r²SCAN+rVV10 gives a tetragonal Ba₂Nb₅O₉ (001)/rhombohedral BaTiO₃ (112̄0) junction (remark: this method failed a lab check: work of separation) a work of separation W_sep of 1.25 J/m^2.

r²SCAN+rVV10 gives a CrSi2-type NbGe₂ (101̄0)/cubic CsCl (110) junction (remark: this method failed a lab check: work of separation) a work of separation W_sep of 0.67 J/m^2.

r²SCAN+rVV10 gives a tetragonal BaSrTi₂O₆ (100) [perovskite (110)]/cubic CdTe (110) junction a work of separation W_sep of 0.58 J/m^2, a d_min (film–substrate) of 2.23 angstrom and a potential step due to the interface dipole of -0.76 eV.

r²SCAN+rVV10 gives a TiN (001) coating on TiO₂ (110) (brookite type) (remark: this method failed a lab check: a work of adhesion's change between two substrates) a work of separation W_sep of 1.38 J/m^2, an adhesion work (no more than twice the surface energy of the metal) of 1.38 J/m^2 and a contact angle of 103 deg.

r²SCAN+rVV10 predicts that C2/m In2Ge2O7(010) on I-42d CuAlS2(101) has a work of separation W_sep of 1.12 J/m^2, a d_min (film–substrate) of 1.76 angstrom and a potential step due to the interface dipole of -0.57 eV.

r²SCAN+rVV10 predicts that a hexagonal SrCuAs (101̄0)/cubic SrZrO₃ (100) junction has a work of separation W_sep of 1.09 J/m^2, a d_min (film–substrate) of 2.02 angstrom and a potential step due to the interface dipole of 1.06 eV.

r²SCAN+rVV10 gives Ni(111) on BaO-ended BaSnO3(001) (cubic perovskite structure) (remark: this method failed a lab check: a work of adhesion's change between two substrates) a work of separation W_sep of 0.89 J/m^2, an adhesion work (no more than twice the surface energy of the metal) of 0.89 J/m^2 and a contact angle of 130 deg.

r²SCAN+rVV10 predicts that AgMg(110) on WC-ended W2C(110) (ζ-Fe2N structure) has a work of separation W_sep of 2.43 J/m^2, an adhesion work (no more than twice the surface energy of the metal) of 2.18 J/m^2, a contact angle of 0 deg and an interface spacing of 1.84 angstrom.

r²SCAN+rVV10 predicts that a tetragonal Ca₂ZnN₂ (110)/hexagonal AlN (101̄0) junction has a work of separation W_sep of 1.36 J/m^2, a d_min (film–substrate) of 2.12 angstrom and a potential step due to the interface dipole of -2.29 eV.

r²SCAN+rVV10 predicts that a cubic YSb (100)/trigonal Hf₂N₂S (0001) junction (remark: this method failed a lab check: work of separation) has a work of separation W_sep of 0.89 J/m^2.

r²SCAN+rVV10 predicts that Pd(001) on Mo2B(101) (CuAl2 structure) has a work of separation W_sep of 4.82 J/m^2, an adhesion work (no more than twice the surface energy of the metal) of 4.20 J/m^2, a contact angle of 0 deg and an interface spacing of 1.81 angstrom.

r²SCAN+rVV10 predicts that Pnma LaRhO3(001) on Ia-3 La2O3(110) has a work of separation W_sep of 2.15 J/m^2, a d_min (film–substrate) of 2.07 angstrom and a potential step due to the interface dipole of 1.53 eV.